ScHSSe in Cmc2_1, under biaxial strain of +3% in the (010) plane; HSEsol; computed band gap 2.0 eV
Cs2PdNiH6 in P-3m1; PBEsol+DMFT; computed band gap 0.0 eV
Hg2ZnSTe2 in I-4m2; HSE12; computed band gap 0.9 eV
AgCu2Al4 in R-3m; mBEEF; computed band gap 0.0 eV
AcCd2BiO6 in R3, under biaxial strain of -3.6% in the (0001) plane; MGGAC; computed band gap 1.8 eV
Y6FeAs2 in P-62m; HSE12; computed band gap 0.0 eV
W3TaS2Se4Te2 in P3m1, P3m1 order with 4% unlike pairs; HSE06+D3(BJ); computed band gap 0.0 eV
PdSn3P4 in Pmm2; hybrid DFT (HSE06); computed band gap 0.0 eV
TiMoTaO6 in P-31c; hybrid DFT (HSE06); computed band gap 1.6 eV
C26H17I2NO4 in P-1; DD-r2SCANH; computed band gap 5.2 eV
NbPd2 in Immm; HSE12s; computed band gap 0.0 eV
ZrMoWO8 in Cm, under an applied pressure of 6 GPa; GW (G₀W₀@PBE); computed band gap 4.6 eV
CdSc2Zr in P4/mmm, under biaxial strain of +0.75% in the (001) plane; WC; computed band gap 0.0 eV
SrTaF7 in P21/m; r2SCAN0; computed band gap 8.9 eV
Ca3SrTa2O9 in P-3m1; HSEsol; computed band gap 4.5 eV
URh2Ge2 in Fmmm; DFT (r2SCAN); computed band gap 0.0 eV [experiment: URh2Ge2 (phase not stated): band gap = 0 eV (a metal, no gap)]